Computed values

clean a-InGaZnO4 slab, surface Zn atom (bonded to 3 O, and to C of the adsorbate; 1.6 Å below the adsorbate-free surface's top heavy atom) beside intact adsorbed GaMe3, coverage 0.86 per nm² / r²SCAN+rVV10 (remark: one small patch, and a learned potential made the glass; at best metastable, as a reacted form is lower) / shortest bond length Zn-O 1.92 Å / longest bond length Zn-O 2.04 Å / bond length Zn-C (to the adsorbate) 2.32 Å
hydroxylated wurtzite ZnO(0001), with 5.6 bridging OH per nm², surface Zn atom (bonded to 4 O; 1.3 Å below the adsorbate-free surface's top heavy atom; one of 2 alike) beside the adsorbed product of the step O-H* + AlCl3 → O-AlCl2* + HCl, coverage 0.92 per nm² / r²SCAN+rVV10 (remark: the slab has an unscreened polarization field; the product may have lower forms) / shortest bond length Zn-O 1.96 Å / longest bond length Zn-O 2.04 Å